DFT results

| Compound | Symmetry | System | Method | Remark | Energy of substitution [eV] |
|---|---|---|---|---|---|
| Nb1 S1 | P3m1, #156 | Bi at the Nb position, substitution level 1/18 | r2SCAN+SOC | doubtful: it includes the strain energy of another functional's geometry | 4.84 |